[DFT-r2SCAN] Ir₈Fe(100) surface (space group I4/mmm), thickness t = 8.1 Å (remark: doubtful): surface energy σ = 3.09 J m-2
[optB86b-vdW] AuNiPdTi(100) surface (space group I4̄m2), thickness t = 11.5 Å (remark: doubtful: it includes the strain energy of another functional's geometry): surface energy σ = 2.23 J m-2
[r2SCAN+rVV10] FeRuTiGe(110) surface (space group F4̄3m), thickness t = 4.2 Å (remark: doubtful): surface energy σ = 2.32 J m-2
[SevenNet-l3i5 (machine-learned potential)] Sn₂RhLa(100) surface (space group Cmcm), thickness t = 4.5 Å: surface energy σ = 0.65 J m-2